Calculated properties

At the PBE level, a (010)-oriented Ga5P4As surface (Cm) (5.9 Å thick film) shows a surface energy of 0.75 J/m².
According to SevenNet-l3i5 (machine-learned potential), Cs2AlGaS4 (C2) has a transverse speed of sound in a polycrystal of 1.356 km/s and an elastic Debye temperature of 140.7 K.
At the PBE+D3(BJ) level, Cd2SbPS6 (Cm) shows a hole mass (harmonic mean over directions) of 0.762 m_e.
According to PBE, a neutral vacant N site (Va_N) (site 5 of 6) in Sc2InAl3N6 (Amm2) (24-atom simulation cell, with respect to the elemental phases) has a formation energy of 2.52 eV.